L11 PtCu (R-3m), under 6 GPa
functional: DFT-PBEsol
electronic density of states near the Fermi level (within about 0.2 eV): 0.407 states/eV per atom
average Fermi velocity: 7.642 10⁵ m/s
isotropically averaged Drude plasma energy: 7.218 eV
free-carrier plasma energy in the ab plane: 8.096 eV
unscreened plasma frequency along c: 5.019 eV
⟨ρλ⟩ (orientational average): 7.871 10⁻¹⁶ Ω m²

rock-salt ZnS (Fm-3m)
functional: r2SCAN+D3(BJ)
remark: doubtful: it includes the strain energy of another functional's geometry
E − E(P3m1): 289.1 meV atom⁻¹

L12 MnPt3 (Pm-3m)
functional: DFT (LDA)
electronic density of states near the Fermi level (within about 0.2 eV): 0.915 states/eV per atom
average Fermi velocity: 3.730 10⁵ m/s
spin polarization around the Fermi energy: 39.37 %
maximum local spin moment: 3.422 Bohr magnetons
measured: ordered moment = 3.6 μB (for Mn)

BaFe2ZrO6 (P4/mmm)
functional: MACE-MPA-0 (machine-learned potential)
cell volume per atom: 12 Å³/atom